{"formula": "N vacancy plus F close to the interface between Al2O3 and the (0001) face of GaN", "case": "0.9 Å from the Al2O3/N-face GaN(000-1) interface (interface 2), on the GaN side", "xc": "hybrid DFT (HSE06)", "remark": "one site in one model; this method missed its lab check", "defect transition level (+2/0) above E_V of GaN [eV]": 2.72}
{"formula": "N dangling bond backed by three Ga, with the N replaced by S, near the SiO2/polar GaN interfaces", "case": "1.1 Å from the SiO2/N-face GaN(000-1) interface (interface 2), on the GaN side", "xc": "TASK", "remark": "one site in one model; the defect moves or rebonds away from this site; the same calculation in HSE06 missed its lab check", "defect transition level (+2/0) above E_V of GaN [eV]": 0.32}
{"formula": "F on N's site with added H near the interface of Si3N4 on the polar faces of GaN", "case": "6.1 Å from the Si3N4/Ga-face GaN(0001) interface (interface 1), on the GaN side", "xc": "DFT (r2SCAN)", "remark": "one site in one model; a metastable level in HSE06; the same calculation in HSE06 missed its lab check", "defect transition level (+3/+2) above E_V of GaN [eV]": 1.93, "defect transition level (+2/+1) above E_V of GaN [eV]": 0.18}